First-principles data

1. Ta [#229], interstitial ruthenium (Ru_i) diffusion: PBEsol on r²SCAN geometries (remark: not checked against measurements; a lower path may be missing; activation energies built on it missed their lab check) activation energy for migration in three dimensions 0.23 eV
2. Co(CO)3(NO) on an otherwise clean W(110) surface, coverage 0.88 per nm², intact: r²SCAN+rVV10 largest Δd(C-O) on adsorption 0.126 Å
3. Si2 on Rh(111): optB88-vdW//rev-vdW-DF2 (remark: the same calculation in rev-vdW-DF2 missed its lab check; an adsorbate's atoms are at most weakly bonded to each other; some starts fell apart, so it may be short-lived) formation energy referenced to gas-phase SiH4 and H2 -2.64 eV
4. isolated neutral Be–Br atom pair, lowest electronic state found, relative to the separate atoms: scalar-relativistic r²SCAN (remark: not checked against measurements) interaction potential at an internuclear distance of 1.4 Å 1.883 eV, interaction potential at an internuclear distance of 1.5 Å -0.633 eV, interaction potential at an internuclear distance of 1.6 Å -2.206 eV
5. reaction CHC* → CH* + C* on Si-terminated HfSi(210) (axes b < c < a): optB88-vdW//rev-vdW-DF2 (remark: the same calculation in rev-vdW-DF2 missed its lab check; the surface itself rearranges) barrier height from the adsorbed reactant to the transition state 1.46 eV
6. Si–O bond-breaking reaction in the etching of SiO2 by aqueous HF2⁻ with NH4⁺, modeled by the Si(OSiH3)2F-OSiH3 cluster, 3 further explicit waters, etchant at 1 mol/L, its parts already together, associative path: PBE0-D3(BJ)/SMD//B3LYP-D4 (remark: this method missed its lab check) Gibbs free energy of the reactant complex relative to the separated reactants at 25 °C 38.3 kJ/mol, ΔG of TS1 for Si-F bond formation at 25 °C with respect to the separate reactants 50.4 kJ/mol, ΔG(separated reactants → intermediate adduct) at 25 °C 17.2 kJ/mol, free-energy change from the separated reactants to the second transition state (Si–O bond scission accompanied by hydrogen transfer) at 25 °C 60.4 kJ/mol, G(product complex) − G(separated reactants) at 25 °C 13.2 kJ/mol
7. bixbyite In2O3 [#206], hafnium–vacancy pair moving on the indium sublattice, path: the lowest for long-range travel, charge -2: DFT-HSE06 (remark: not checked against measurements) ΔP_min, lowest principal value of the transition-state elastic dipole tensor less the orientational average of the ground-state one (P > 0 for expansion) -10.9 eV, ΔP_2 (ΔP_1 ≤ ΔP_2 ≤ ΔP_3), principal values of the saddle-point elastic dipole minus the orientation-averaged ground-state dipole, positive = expansive 2.6 eV, max. principal value of the migration dipole tensor, transition state minus orientational average of the ground state (> 0 for expansion) 5.8 eV
8. a free-standing (100) film of 6 cation layers cut from polar orthorhombic (Pca21) ZrO2, polar axis c, with 2 HCl taken up on each face per 26 Å² cell: PBEsol on r²SCAN+rVV10 geometries (remark: not checked against measurements; sensitive to the arrangement of H) abs. face-to-face vacuum-level offset 0.00 eV
9. CN adlayer/ε-TaN(10-11) (N-terminated), 1.12 nm² cell: RPBE//rev-vdW-DF2 (remark: not checked against measurements; lies above a mixture of thinner and denser layers in rev-vdW-DF2) average formation energy per adsorbate at a coverage of 8.9 nm⁻², relative to gas-phase CH4, NH3 and H2 2.81 eV
10. methyl-terminated amorphous SiO2 with residual OH (2.8 Si-CH3 and 1.4 OH per nm²), a model of SiOCH, reaction O-[C3H9Si]* + Ta(NtBu)(NMe2)3 → O-Ta(NtBu)(NMe2)2* + [C3H9Si]NMe2 (Ta(NtBu)(NMe2)3 = (tert-butylimido)tris(dimethylamido)tantalum) at a full inhibitor layer of (dimethylamino)trimethylsilane (bound by SiMe3(NMe2) + H* → SiC3H9* + C2H7N; 0.7 per nm²), 1.45 nm² cell, gas at 10 Pa: transition-state theory on optB88-vdW//r²SCAN+rVV10 (remark: not checked against measurements; from a constrained structure, not a true saddle; one patch of a glass that a learned potential made; the slab may have a lower form; with estimated vibrations) common logarithm of the forward reaction rate coefficient (per second, from the adsorbed state) at 250 °C -6.2
11. gaseous HfF4(py), name: tetrafluoro(pyridine)hafnium: ωB97M-V//ωB97X-D3(BJ) contribution of carbon 2p atomic orbitals to the molecular orbital that loses an electron on vertical ionization 98 %, RMS radius of the vertically ionized orbital 1.7 Å
12. interstitial F atom in the subsurface layers of the Ni/Si-terminated NiSi(111) slab, axes b < a < c, 1.3 F atoms/nm², most stable site 2.15 to 4.3 Å deep: BEEF-vdW on rescaled rev-vdW-DF2 geometries (remark: the same calculation in rev-vdW-DF2 missed its lab check on pure metals; a host atom moved far off its site) ΔE_abs = E(host + F) + ½ E(H2, gas) − E(host) − E(HF, gas) 2.41 eV, ΔE relative to on-surface F 4.20 eV
13. β-Si3N4(0001) with 6.0 NH2 and 6.0 NH per nm², surface N atom (bonded to Si, and to W of the adsorbate; accepting an H bond from N; 0.1 Å below the adsorbate-free surface's top heavy atom) beside the adsorbed product of the step N-H* + WF6 → N-WF5* + HF, coverage 0.67 per nm²: PBEsol ΔSCF on r²SCAN+rVV10 geometries (remark: its lab check passed, but had no case like this; the product may have lower forms) N 1s XPS binding energy referred to the vacuum level of the surface before adsorption and calibrated to a single measured peak 400.52 eV, binding energy offset of the nitrogen 1s photoemission peak from the substrate's own peak -0.03 eV
14. Ru [P63/mmc], adsorbed atomic F on the (0001) surface, unreconstructed, with the B step (close-packed, with a triangular microfacet), on the vicinal (01-19) surface with terraces 10.5 Å wide on average, between A and B steps in turn, one F per 8.1 Å of step, with F in the terrace's middle, in an hcp hollow, bonded to 3 Ru of the terrace: RPBE on rescaled PBEsol geometries (remark: not checked against measurements) ΔE vs. lowest-energy terrace site 0.11 eV
15. the reaction Ta(CH3)3Cl2(g) + 2 Si3H8(g) → TaSi2(s) + SiCl2(g) + 3 SiH3CH3(g) + 7/2 H2(g): r²SCAN+rVV10//rev-vdW-DF2 (remark: this method missed its lab check, putting depositions too far uphill) ΔE_elec of reaction -2.10 eV, reaction free energy ΔG(T = 200 °C, p_i = 1 bar for each gas) -4.39 eV, reaction free energy ΔG(T = 300 °C, p_i = 1 bar for each gas) -4.83 eV, reaction free energy ΔG(T = 400 °C, p_i = 1 bar for each gas) -5.26 eV
16. a-Ta2O5 with an OH site density of 4.7 sites/nm², tricarbonyl(trimethylenemethane)ruthenium adsorbed on a full inhibitor layer of aniline (bound by aniline + OH* → C6H6N* + H2O; 3.9 per nm²), 1.27 nm² cell: ωB97M-V//r²SCAN+rVV10 (remark: not checked against measurements; one patch of a glass that a learned potential made; the slab has a lower form) molecular adsorption energy, E(surface + molecule) − E(surface) − E(molecule) -0.63 eV
17. α-Al2O3, sodium-on-aluminum substitution (NaAl), in its lowest form at each charge: DFT-HSE06 (remark: the supercell may bias an open shell's anisotropy; not checked against measurements) lowest principal value of the force dipole tensor at defect charge q = 0 (positive when it dilates the crystal) 12.4 eV, intermediate eigenvalue of the elastic dipole tensor in charge state 0 (positive for lattice expansion) 16.7 eV, highest principal component of the elastic dipole tensor, P_max (charge state 0, positive for expansion of the host) 17.4 eV
18. electron-impact ion-pair formation from gas-phase AsH2(CF3) yielding AsH2⁺ and CF3⁻: PBE0-D3(BJ)//ωB97X-D3(BJ) (remark: not checked against measurements) thermodynamic threshold (T = 0 K) 10.59 eV
19. monoclinic HfO2(010) sandwiched between TiN(001) electrodes with an excess of 3.7 O atoms/nm², Hf atom (bonded to 5 O at 1.99 to 2.19 Å and 1 F at 2.02 Å; bonded to the added F; 3.6 Å into the monoclinic HfO2(010) from the electrode's outer plane) at interstitial F (2.6 Å into the monoclinic HfO2(010) from the electrode's outer plane) in a stack: PBEsol ΔSCF on r²SCAN geometries (remark: atoms' shifts narrowly missed their lab check; one small model of the interface; includes a wider rearrangement of the stack; the shift's zero is unsure by a few tenths of an eV; the frozen core made Hf's shifts 21% too large in test molecules) Hf 4f binding energy minus its mean over atoms 3 to 5.5 Å from the metal in monoclinic HfO2(010) without the defect -0.41 eV, Hf 4f core-level shift in the initial-state approximation, referenced to the average over sites 3–5.5 Å from the metal in defect-free m-HfO2(010) -0.59 eV, final-state part of the Hf 4f CLS vs. the mean line in pristine m-HfO2(010) at 3–5.5 Å from the metal 0.18 eV
20. bare Co(0001) slab, inhibitor layer of aniline (bound by aniline → C6H6N* + ½ H2), 1.47 nm² cell: RPBE//r²SCAN+rVV10 (remark: r2SCAN+rVV10 missed its lab check on layers' densities and losses) ΔE per molecule added, θ = 0 → 0.7 nm⁻² 0.60 eV, ΔE per molecule added, θ = 0.7 → 1.4 nm⁻² 0.94 eV, ΔE per molecule added, θ = 1.4 → 2 nm⁻² 1.26 eV, ΔE per molecule added, θ = 2 → 2.7 nm⁻² 1.05 eV
21. isolated neutral Ti–Sb atom pair, lowest electronic state found, relative to the separate atoms: scalar-relativistic LDA (remark: not checked against measurements) interaction potential at an internuclear distance of 1.2 Å 71.15 eV, interaction potential at an internuclear distance of 1.3 Å 46.11 eV, interaction potential at an internuclear distance of 1.4 Å 29.83 eV, interaction potential at an internuclear distance of 1.5 Å 19.23 eV, interaction potential at an internuclear distance of 1.6 Å 11.64 eV, interaction potential at an internuclear distance of 1.8 Å 2.756 eV
22. wurtzite GaN [P63mc], vacancy of Ga next to interstitial H, charge -1, C1 but nearly Cs symmetry, local vibrational mode: the 2nd highest of 4, a bend or wag of H across its bond to N: HSE06 at r²SCAN's lattice harmonic vibrational frequency 1085 1/cm
23. organosilica glass (SiCOH) with equimolar CH3 and Si (model composition Si22C22O33H66), reaction Si-O + H2 → Si-H + H-O of one molecule with one Si-O bond, at one 1.64 Å bond picked as typical, with the attacked Si bonded to 2 O and 2 C, and the leaving O to 2 Si at an angle of 149° to the bond: PBE0-D3(BJ) on r²SCAN+rVV10 geometries (remark: not checked against measurements; the glass is a bond-switching model) energy of the pre-reaction complex relative to the gas-phase molecule and the bare glass 0.01 eV
24. CH3I* dissociation to CH3* + I* on Si-terminated RhSi(011), a MnP-type structure indexed with b < a < c: harmonic transition-state theory on rev-vdW-DF2 (remark: this method missed its lab check on barriers) 200 °C forward rate constant, log10(k/s⁻¹) 6.4, 300 °C forward rate constant, log10(k/s⁻¹) 7.4, 400 °C forward rate constant, log10(k/s⁻¹) 8.1, log10 of the site-normalized backward rate constant in s⁻¹ at unit coverages, 300 °C -6.2, log10 of the reactive uptake coefficient per gas-surface collision at T = 300 °C -2.0
25. perovskite CaTiO3 with 1 N for O and 1 F for O in 8 formula units, lowest arrangement found, stress-free, space group P1, pseudocubic axes a ≤ b ≤ c: DFT-PBEsol (remark: not checked against measurements) lattice constant a 3.791 Å, b 3.802 Å, c 3.851 Å, formula-unit volume 55.50 Å³, mean metal–anion–metal bridging angle between octahedra 153.2 deg, maximum angular distortion of the unit cell from 90° 1.1 deg
26. gaseous Ir(dmae), name: (2-dimethylaminoethoxo)iridium: ωB97M-V//ωB97X-D3(BJ) (remark: not checked against measurements; a ground state's spin is unsure) adiabatic electron affinity E_ea 0.58 eV, vertical detachment energy (VDE) of the anion 0.89 eV
27. gas-phase dissociative ionization e⁻ + SnH2(iPr) → SnH(iPr)⁺ + H + 2 e⁻: B2GP-PLYP-D3(BJ)//ωB97X-D3(BJ) (remark: not checked against measurements) thermodynamic threshold (T = 0 K) 9.50 eV
28. monoclinic HfO2(-111) hydroxylated to 2.3 bridged and 2.3 terminal OH groups/nm², surface O atom (bonded to 2 H and Hf; donating an H bond to O; 0.2 Å above the adsorbate-free surface's top heavy atom) beside intact adsorbed (3-aminopropyl)triethoxysilane, coverage 0.76 per nm²: HSE06 ΔSCF on r²SCAN+rVV10 geometries (remark: its lab check passed, but had no case like this; partly dissociated, with a bond stretched by over 18%; a bond of the surface opens) O 1s XPS binding energy referred to the vacuum level of the surface before adsorption and calibrated to a single measured peak 539.00 eV, binding energy offset of the oxygen 1s photoemission peak from the substrate's own peak 3.80 eV
29. H2O2 adsorbed on the clean C54 TiSi2(001) surface, coverage 0.64 per nm², reacted: split into OH (on Ti) and OH (on Si and Ti), 1 O-O bond opened: optB88-vdW (remark: not checked against measurements; the thin slab distorts; the surface is metastable, as it has a lower form; other products may be lower) E_ads for reactive adsorption from the gas phase (negative if exothermic) -6.53 eV
30. Si vacancy with added H near the interface of SiO2 on the polar faces of 4H-SiC, 3.2 Å into the 4H-SiC from interface 1, the Si face, (0001), of 4H-SiC against SiO2: DFT-r2SCAN (remark: one site in one model; the defect moves or rebonds away from this site; not checked against measurements) detachment energy of hydrogen as a free atom, with the charge state staying at +2 2.32 eV, detachment energy of hydrogen as a free atom, with the charge state staying at +1 3.41 eV, E_bind relative to an isolated H atom (Fermi energy at the 4H-SiC VBM, positive for exothermic binding) 2.62 eV
31. bare Mo(110), reaction MoCl5 → MoCl4* + Cl* at a full inhibitor layer of acetone (bound by acetone → C3H5O* + ½ H2; 4.6 per nm²), 1.54 nm² cell: optB88-vdW//r²SCAN+rVV10 (remark: not checked against measurements; from a constrained structure, not a true saddle; the adsorbed precursor is ionized, so this holds only at about one per cell; the inhibitors move aside, over an unknown barrier) barrier height measured from the adsorbed state 0.46 eV
32. H interstitial in low-density amorphous InGaZnO4 (4.75 g/cm³), mean over sites: DFT-r2SCAN (remark: a learned potential made the glass; not checked against measurements; leaves out levels buried in the valence band, so may be too shallow; some of its traps are shallow in r2SCAN, and may ionise in a larger cell) filled Kohn-Sham defect level relative to the conduction band minimum (charge -1, as a hydroxyl beside two trapped electrons) -0.39 eV